DFT results

Compound, Case, Theory, Remark, Result
a-Si3N4 surface bearing 4.3 NH2 groups and 4.3 NH groups per nm², "reaction N-H* + Hf(NMe2)4 → N-Hf(NMe2)3* + HNMe2 (Hf(NMe2)4 = tetrakis(dimethylamido)hafnium) at a full inhibitor layer of butyltrihydroxysilane (bound by Si(nBu)(OH)3 + NH2* → SiC4H11O3* + NH3; 3.4 per nm²), 1.16 nm² cell, gas at 10 Pa", transition-state theory on ωB97M-V//r²SCAN+rVV10, "not checked against measurements; from a constrained structure, not a true saddle; its edge-sharing tetrahedra may be unusually reactive; one patch of a glass that a learned potential made; the final products' energy is unknown; the slab has a lower form; with estimated vibrations", "log10 of the net rate per site in s⁻¹, ignoring competing reactions (150 °C) -74.7; log10 of the net rate per site in s⁻¹, ignoring competing reactions (250 °C) -61.7; log10 of the net rate per site in s⁻¹, ignoring competing reactions (350 °C) -52.9"
a-SiO2 with a surface OH coverage of 4.1 per nm², "reaction O-H* + B2H6 → O-BH2* + BH3* + H2 (with further changes of bonds), 1.45 nm² cell, gas at 10 Pa", transition-state theory on HSE06-D3(BJ)//r²SCAN+rVV10, r2SCAN+rVV10 missed its lab check on sticking probabilities; one patch of a glass that a learned potential made; other bonds change too; the slab has a lower form, "log10 of the net rate per site in s⁻¹, ignoring competing reactions (150 °C) -5.8; log10 of the net rate per site in s⁻¹, ignoring competing reactions (250 °C) -4.5; log10 of the net rate per site in s⁻¹, ignoring competing reactions (350 °C) -3.6; log10 of the net rate per site in s⁻¹, ignoring competing reactions (450 °C) -3.0"